DFT results

Mo(110) slab with a p(2×1) array of O adatoms in threefold-coordinated hollows (½ monolayer), C atom (bonded to 3 H and Si; one of 3 alike) of intact adsorbed SiHMe3, coverage 0.89 per nm² | r²SCAN+rVV10 (remark: at best metastable, as a reacted form is lower) | d_C-H 1.09 Å | d_C-Si 1.86 Å | perpendicular height above the outermost heavy atom of the adsorbate-free substrate 2.8 Å
the gas-phase ion-pair formation e⁻ + RhCp(PH3) → Rh(PH3)⁺ + Cp⁻ + e⁻ | B2GP-PLYP-D3(BJ)//ωB97X-D3(BJ) (remark: not checked against measurements; a ground state's spin is unsure) | thermochemical onset at 0 K 8.05 eV
oxidation of the Si–Si bond in the silicon cluster model SiH2(OH)-Si(OH)3 by HO2⁻ in aqueous solution, 3 further explicit waters, etchant at 1 mol/L, multistep oxidation | DLPNO-CCSD(T)/CBS//B3LYP-D4 plus ωB97M-V/SMD solvation (remark: this method missed its lab check; the change with temperature is unreliable) | log10 k (Eyring, per bond, k in s⁻¹, 80 °C, 1 M etchant) 8.1
amorphous In-Ga-Zn oxide (In:Ga:Zn = 1:1:4), Zn atom (neighbours O at 1.95, 1.97, 2.10, 2.11 and 2.48 Å; nearest metal Zn at 2.85 Å; 4.31 Å from the defect) at interstitial H (charge 0; as H on metal; nearest metals Zn at 1.7 Å, In at 2.0 Å, Zn at 2.7 Å, In at 2.8 Å and Zn at 3.2 Å) | HSE06 on r²SCAN geometries (remark: a learned potential made the glass; the structure isn't a minimum in HSE06; this form is never the stable one in HSE06) | site-projected s spin magnetisation (PAW sphere) -0.003 electrons | l = 1 projected spin population in the atom's PAW augmentation sphere -0.001 electrons | d contribution to the atomic spin moment inside the PAW sphere 0.009 electrons
the gas-phase reaction SiH3Br → SiH3 + Br | a collision-limit estimate on PBE0-D3(BJ) with Lindemann falloff (remark: not checked against measurements) | log10 of the upper-bound first-order rate constant (s⁻¹) at 300 °C under 100 Pa of N2 -20.2
aqueous conversion of [Ni(C3H4N2)(OH)(H2O)4]⁺ (octahedral, triplet, ligand bound by 1 ring N, protonated at ring N) to [Ni(C3H3N2)(H2O)5]⁺ (octahedral, triplet, ligand bound by 1 ring N), balanced by liquid water; ligand, in any protonation state: pyrazole | LC-ωPBE-D3(BJ)/SMD//B3LYP-D4 with no outer waters (remark: not checked against measurements) | standard Gibbs energy change at 25 °C 0.5 kJ/mol
reaction Ir(MeCp)(chd)* → Ir(MeCp)* + chd* on Ir(111), chd: 1,3-cyclohexadiene | rev-vdW-DF2 (remark: this method missed its lab check; the path may rise further; only an estimate, as no saddle converged) | activation energy from the adsorbed reactant 1.40 eV | transition-state energy relative to the gas-phase reactant 0.23 eV
gas-phase oxidative addition of SiH4 to Co(CH2CHCH2)(CO)2 to form CoH(CH2CHCH2)(SiH3)(CO)2 | transition-state theory with Eckart tunneling on ωB97M-V//ωB97X-D3(BJ) (remark: this method missed its lab check on rates; part of the path wasn't followed, so the barrier may be higher; overstated, as the saddle lies below the reactants; may be far slower at low pressure) | decadic logarithm of the reaction rate constant in cm³ per molecule per second at 100 °C in the high-pressure limit -13.0 | decadic logarithm of the reaction rate constant in cm³ per molecule per second at 200 °C in the high-pressure limit -13.2 | decadic logarithm of the reaction rate constant in cm³ per molecule per second at 300 °C in the high-pressure limit -13.2 | decadic logarithm of the reaction rate constant in cm³ per molecule per second at 400 °C in the high-pressure limit -13.2
aqueous conversion of [Zn(C2H3O2)(OH)(H2O)3] (trigonal bipyramidal, singlet, ligand bound by 1 carboxyl O) to [Zn(C2H3O2)(OH)(H2O)2] (tetrahedral, singlet, ligand bound by 1 carboxyl O), balanced by liquid water; ligand, in any protonation state: acetate | ωB97M-V/SMD//B3LYP-D4 with 12 explicit outer waters and a learned potential's vibrations (remark: not checked against measurements; unsure by about 10 kJ/mol) | standard Gibbs energy change at 25 °C 13.0 kJ/mol
LiAg2Al (Fm-3m), r2SCAN structure | r²SCAN + spin-orbit coupling + Boltzmann transport with a constant relaxation time (remark: the same calculation in r2SCAN missed its lab check on Hall coefficients for a constant mean free path) | weak-field ordinary Hall coefficient at 295 K 0.436 ×10⁻¹⁰ m³/C
the gas-phase reaction Zn(SH)2 → Zn(SH) + SH | a collision-limit estimate on PBE0-D3(BJ) (remark: not checked against measurements) | maximum possible log10 k∞ at 200 °C, k∞ in s⁻¹ -20.4 | maximum possible log10 k∞ at 300 °C, k∞ in s⁻¹ -13.8 | maximum possible log10 k∞ at 400 °C, k∞ in s⁻¹ -9.1
gas-phase reaction Ta(OMe)5 + HF → TaF(OMe)4 + MeOH | PBE0-D3(BJ) | absolute wavenumber of the transition state's imaginary normal mode 54 1/cm | internuclear distance of the partially broken F-H bond in the activated complex 0.969 Å | internuclear distance of the partially broken Ta-O bond in the activated complex 2.007 Å | forming O-H bond length in the transition state 1.533 Å | forming Ta-F bond length in the transition state 2.887 Å